one H2 molecule on free-standing graphene with a 16-atom hole (four rings, fused as in pyrene) whose 10 rim atoms are replaced by O, translocation transition state | r²SCAN+rVV10 (remark: within the noise) | harmonic vib. freq. of the guest (2nd highest, frozen host) 94 1/cm | guest harmonic frequency ω (mode 3 in descending order, sheet held stationary) 55 1/cm